First-principles data

* Ti2TaCo (I4/mmm): PET-OMat-S (machine-learned potential) lowest ω_opt(Γ) (< 0 if imaginary) 90.11 cm⁻¹
* ZrHf2S (Cmcm): PET-OMat-S (machine-learned potential) enthalpy of formation -0.74 eV/atom
* ordered PBr1.5I1.5 (P-6), under 3 GPa pressure: SCAN+rVV10 electronic DOS in a window of about ±0.2 eV centered on the Fermi energy 0.907 states/eV per atom
* Ga3Cd2 (R-3m): r²SCAN-L theoretical bandgap energy 0.00 eV
* scandium orthophosphate (P6_222): r²SCAN theoretical minimum direct band gap 5.702 eV
* BeCuGaSe3 (Cc), +1% biaxial strain parallel to (001), zero out-of-plane strain: MACE-MPA-0 (machine-learned potential) strain energy per atom 2.005 meV atom⁻¹, half-trace of the in-plane stress tensor (compression negative) 1.507 GPa
* Pb3SSe2 (P-3m1): r²SCAN lattice parameter a 4.321 Å, length of lattice vector c 10.58 Å, ρ 7.878 g/cm3, average nearest-neighbor distance ⟨d_NN⟩ 3.043 Å, minimum first-shell coordination distance d_min of S 3.006 Å, longest S–neighbour distance in the first coordination sphere 3.006 Å
* CsVSe2 (C2/c), ↑↓↑↓ spin stacking of (010) planes: GGA-PBEsol ρ 4.460 g/cm3, average nearest-neighbor distance ⟨d_NN⟩ 2.676 Å
* Fe3Ir3Co8 (Cmmm), -3% uniaxial strain along [010]: GGA-PBEsol volume 11.3 Å³/atom
* NaAlS2 (P-3m1): PBEsol+D3(BJ) volume 17.3 Å³/atom
* Cu2Ga2S3Te (C2): PBEsol+D3(BJ) enthalpy of formation -0.52 eV/atom
* Lu8AsP3Sb4 (I4/mmm), cell parameters taken from Sc8AsP3Sb4: BEEF-vdW electronic DOS in a window of about ±0.4 eV centered on the Fermi energy 0.130 states/eV per atom